First-principles data

compound & method & remark & E$_{seg}$ relative to the most stable bulk Al site (negative = bound) [eV] \\
\hline
O diffusion along the Σ11 [1-10] symmetric tilt boundary with a (113) boundary plane in fcc Al & DFT (PBEsol) & the same calculation in r2SCAN missed its lab check & -0.08 \\